Relaxed structures from a DFT study of a 5-layer stack of InSe in AbbA BccB AbbA CaaC AbbA stacking; sites lettered from the bottom, anions in capitals

They can include metastable forms, forms that only their symmetry keeps from distorting, and reference structures, such as a clean host or a free molecule. Many lattices were held, and may come from another functional.

A free-standing sheet (10 In and 10 Se atoms), relaxed in r2SCAN+rVV10:
20
Lattice="3.4685 -2.0026 0 3.4685 2.0026 0 0 0 54" pbc="T T F"
Se 0 0 7.399
In 2.312 0 8.679
In 2.312 0 11.466
Se 0 0 12.746
Se 2.312 0 15.868
In 4.625 0 17.147
In 4.625 0 19.934
Se 2.312 0 21.213
Se 0 0 24.326
In 2.312 0 25.605
In 2.312 0 28.393
Se 0 0 29.671
Se 4.625 0 32.786
In 0 0 34.065
In 0 0 36.852
Se 4.625 0 38.131
Se 0 0 41.256
In 2.312 0 42.535
In 2.312 0 45.323
Se 0 0 46.603

A free-standing sheet (10 In and 10 Se atoms), relaxed in rev-vdW-DF2:
20
Lattice="3.4942 -2.0174 0 3.4942 2.0174 0 0 0 54" pbc="T T F"
Se 0 0 7.469
In 2.329 0 8.768
In 2.329 0 11.572
Se 0 0 12.874
Se 2.329 0 15.884
In 4.659 0 17.183
In 4.659 0 19.988
Se 2.329 0 21.288
Se 0 0 24.295
In 2.329 0 25.597
In 2.329 0 28.402
Se 0 0 29.701
Se 4.659 0 32.71
In 0 0 34.011
In 0 0 36.816
Se 4.659 0 38.117
Se 0 0 41.13
In 2.329 0 42.43
In 2.329 0 45.234
Se 0 0 46.532

A free-standing sheet (10 In and 10 Se atoms), relaxed in optB86b-vdW:
20
Lattice="3.4831 -2.011 0 3.4831 2.011 0 0 0 54" pbc="T T F"
Se 0 0 7.454
In 2.322 0 8.759
In 2.322 0 11.556
Se 0 0 12.863
Se 2.322 0 15.875
In 4.644 0 17.18
In 4.644 0 19.978
Se 2.322 0 21.283
Se 0 0 24.293
In 2.322 0 25.6
In 2.322 0 28.399
Se 0 0 29.704
Se 4.644 0 32.715
In 0 0 34.021
In 0 0 36.82
Se 4.644 0 38.126
Se 0 0 41.139
In 2.322 0 42.445
In 2.322 0 45.242
Se 0 0 46.547

A free-standing sheet (10 In and 10 Se atoms), relaxed in LDA:
20
Lattice="3.422 -1.9757 0 3.422 1.9757 0 0 0 54" pbc="T T F"
Se 0 0 7.976
In 2.281 0 9.257
In 2.281 0 12
Se 0 0 13.287
Se 2.281 0 16.156
In 4.563 0 17.441
In 4.563 0 20.185
Se 2.281 0 21.47
Se 0 0 24.341
In 2.281 0 25.627
In 2.281 0 28.371
Se 0 0 29.656
Se 4.563 0 32.528
In 0 0 33.815
In 0 0 36.558
Se 4.563 0 37.845
Se 0 0 40.716
In 2.281 0 42.001
In 2.281 0 44.744
Se 0 0 46.025
